Calculated properties

1. α-AlF₃(011̄2) with a single AlF₃ ad-unit, reaction Al(NH3)* + 3 F* → AlF3(NH3)(g) at the added Al atom (originally bonded to 5 F), in-plane supercell area: 1.92 nm2: HSE06-D3(BJ)//r2SCAN+rVV10 (remark: not checked against measurements; a state may be metastable) desorption energy of the etch product 2.47 eV
2. amorphous WO₃ with 4.1 OH/nm² (model of the native oxide on W), reaction O-H* + HfCl4 → O-HfCl3* + HCl at a full inhibitor layer of (dimethylamino)trimethylsilane (bound by SiMe3(NMe2) + H* → SiC3H9* + C2H7N; 2.7 per nm²), 1.46 nm² surface unit cell, gas-phase pressure of 10 Pa: transition-state theory on HSE06-D3(BJ)//r2SCAN+rVV10 (remark: not checked against measurements; from a constrained structure, not a true saddle; one patch of a glass that a learned potential made; the true top may be higher; with estimated vibrations) Arrhenius activation energy of the reaction from the adsorbed state (250 °C) 1.81 eV, log10 of the rate constant of the reaction from the adsorbed state in s⁻¹ (250 °C) -5.7, log10 of the reaction probability per collision (250 °C) -17.9
3. amorphous indium zinc oxide with an atomic In:Zn ratio of 1:3, Zn atom (with a share of the trapped electrons; neighbours O at 1.97, 1.97 and 2.07 Å; nearest metal Zn at 2.52 Å; 2.16 Å from the defect) at interstitial H (charge -1; as a hydroxyl; nearest metals Zn at 2.2 Å, Zn at 2.4 Å, Zn at 2.4 Å, Zn at 2.4 Å and Zn at 2.4 Å): r2SCAN ΔSCF (remark: not checked against measurements; a learned potential made the glass; it may ionize in a larger cell; metals trap two of the electrons, and in HSE06 such forms are almost never as stable as charge +1; without the cell's charged background, about 0.2 eV higher per unit of positive charge) core-level Zn 2p binding-energy shift (relative to its element's mean in the defect-free film) -0.22 eV
4. wurtzite GaN [P63mc], Ag on Ga's site, net spin 1 μB at charge -1 and 0 μB at charge -2, in a metastable form at charge -1: HISS (remark: this method missed its lab check) transition level above valence band (-1/-2) 2.12 eV, transition level below conduction band (-1/-2) 1.93 eV
5. hydroxylated anatase TiO₂(001) slab with 4.7 terminally bound OH per nm² of surface, In atom (in C2H6In; bonded to 2 C, and to 2 O of the surface) of the adsorbed product of the step O-H* + InMe3 → O-InMe2* + CH4, 0.78 nm⁻² coverage: HSE06 ΔSCF on r2SCAN+rVV10 geometries (remark: not checked against measurements; the real surface's full reconstruction is left out; the product may have lower forms) core-level In 3d5/2 binding-energy shift (relative to In bonded to 3 C in gaseous InMe3) -0.46 eV
6. I-covered W(110) (3.5 I atoms per nm² on the terrace), etch step *WI3 + *I → WI4(g) (the W is an adatom, and takes I from the terrace), in-plane supercell area: 1.13 nm2: r2SCAN+rVV10 (remark: not checked against measurements; other bonds change too; the open-shell product is less sure) overall barrier (largest rise from any state to a later one, desorption included) 7.02 eV
7. w-aluminum nitride, Ge at the N position (Ge_{N}), charge 0, spin 1/2, about C1 symmetry, nucleus: Al with 3 N at 1.87 to 1.89 Å and 1 Ge at 2.24 Å, 2.24 Å from the atom with the most spin: r2SCAN on HSE06 geometries (remark: the isotropic part lacks core polarization) isotropic ²⁷Al hyperfine coupling a -10.2 MHz, axial ²⁷Al hyperfine coupling b (A∥ = a + 2b) 1.96 MHz
8. Σ99 (771)[1-10] symmetric tilt grain boundary in diamond-cubic Si: hybrid DFT (HSE06) (remark: not checked against measurements; a lower structure may exist; may depend on the cell's size) grain boundary energy 0.512 J/m²
9. amorphous gallium zinc oxide with an atomic Ga:Zn ratio of 2:1, Ga atom (with a share of the trapped electrons; neighbours O at 1.87, 1.89 and 1.97 Å; nearest metal Ga at 2.38 Å; 3.97 Å from the defect) at interstitial H (charge -1; as a hydroxyl; nearest metals Ga at 2.4 Å, Ga at 2.4 Å, Ga at 2.5 Å, Ga at 2.5 Å and Ga at 2.6 Å): HSE06 on r2SCAN geometries (remark: such values missed their lab check; a learned potential made the glass; metals trap two of the electrons, and in HSE06 such forms are almost never as stable as charge +1) quadrupole coupling C_Q of ⁷¹Ga 30.4 MHz, field-gradient asymmetry η 0.36
10. sinoite (disilicon dinitride oxide), Cu at the Si position (Cu_{Si}), charge -2, spin 1/2, about C1 symmetry, nucleus: Cu with 1 O at 1.85 Å and 3 N at 1.89 to 2.02 Å, part of the defect and with the most spin: PBEsol on HSE06 geometries (remark: transition-metal guests' couplings missed their lab check; much of the isotropic part may be the PAW potential's error; the orbital term is left out, and may be large) isotropic ⁶³Cu hyperfine coupling a -86.7 MHz
11. N on O's site in amorphous In-Ga-Zn oxide (In:Ga:Zn = 2:2:1), charge +1, as N bonded to an O, with O bonded to In at 2.14 Å, In at 2.37 Å, and N bonded to Ga at 1.95 Å, In at 2.11 Å, In at 2.18 Å: DFT (r2SCAN) (remark: a learned potential made the glass) O-N bond length 1.499 Å, highest harmonic wavenumber of the defect's atoms, with the host held 819 cm-1, Bader charge of that O -0.83 e, Bader charge of that N -0.90 e
12. gaseous Ru(iPrCp), name: (isopropylcyclopentadienyl)ruthenium: binary-encounter-Bethe (BEB) theory on Hartree-Fock orbitals with an ωB97M-V threshold (remark: not checked against measurements; Hartree-Fock's electronic state may differ from DFT's) total electron-impact ionization cross section at 50 eV 24.5 Å², total electron-impact ionization cross section at 70 eV 25.7 Å², total electron-impact ionization cross section at 100 eV 24.9 Å², total electron-impact ionization cross section at 200 eV 19.8 Å², total electron-impact ionization cross section at 500 eV 11.6 Å², total electron-impact ionization cross section at 1000 eV 7.05 Å²
13. t-phase HfO₂ (space group P42/nmc) with 3.12 cation% Ca and 6.25 cation% Nb, 0 GPa, Hf₂₉Nb₂CaO₆₄ quasirandom supercell, single configuration: DFT-PBEsol (remark: not checked against measurements; the tetragonal cell is distorted, and is tetragonal only on average) shortest edge of the pseudocubic cell 5.070 Å, middle edge of the pseudocubic cell 5.078 Å, longest edge of the pseudocubic cell 5.134 Å
14. first intermediate in the aqueous cleavage of the Si-Si bond of SiH2(OH)-Si(GeH3)3 (a cluster model of SiGe) by HF, 3 further explicit waters, etchant at 1 mol/L, associative path; at this point: adduct: B3LYP-D4/C-PCM Si-Si distance (bond to the leaving group) 2.362 Å, Si-F distance (new bond) 1.816 Å, angle between the new bond and the bond to the leaving group 90 degrees
15. reaction Al(dmap)Cl2* → AlCl2* + dmap* on Al/Ni-terminated NiAl(110), dmap: 1-dimethylamino-2-propoxide: RPBE//rev-vdW-DF2 (remark: DFT didn't follow the whole path) energy of the transition state relative to the gas-phase reactant 1.00 eV
16. In-Ga-Zn oxide (amorphous, 3:2:1 metal atomic ratio), H atom (neighbours Ga at 1.70 Å (which has 4 O), In at 1.79 Å (5 O); nearest O at 2.39 and 2.43 Å) at an O vacancy holding one H (charge -1; as H on metal; the missing O was bonded to 2 In and 2 Ga; nearest metals In at 2.0 Å, In at 2.3 Å, Ga at 2.3 Å, Ga at 2.3 Å and In at 2.9 Å): HSE06 on r2SCAN geometries (remark: such values missed their lab check, which had only other elements; a learned potential made the glass; it may ionize in a larger cell; metals trap two of the electrons, and in HSE06 such forms are almost never as stable as charge +1) quadrupole coupling C_Q of ²H 0.089 MHz, field-gradient asymmetry η 0.19